Simulation summary

1. As2CaMgNa2 [P-4m2, No. 115]: HSE06 calculated Eg (direct) 1.726 eV
2. Li2ZrCl6 [R-3]: MGGAC calculated Eg (direct) 4.455 eV
3. YTlSe2 [P63/mmc], +2% biaxial strain in the (0001) plane, other dimensions held: rev-vdW-DF2 calculated Eg (direct) 1.969 eV
4. ordered Cd0.25Hg0.75Se [I-42m, No. 121]: r²SCANh+SOC (remark: doubtful: the k-mesh, or the interpolation on it, may be too coarse) calculated Eg (direct) 0.187 eV
5. Na2AgCl3 [Immm], +2% biaxial strain in the (001) plane: PBE0 calculated Eg (direct) 5.159 eV, strain energy per atom 2.613 meV/atom, ⟨σ∥⟩ (tension positive) 0.924 GPa
6. ordered Mg0.2Zn0.8S0.2Te0.8 [I-4, No. 82]: HSE06 calculated Eg (direct) 2.430 eV
7. strontium dioxide [Cmcm, No. 63]: HSEsol calculated Eg (direct) 4.747 eV
8. Bi2Mg2Sr [P-3m1, No. 164]: HSE12s calculated Eg (direct) 1.126 eV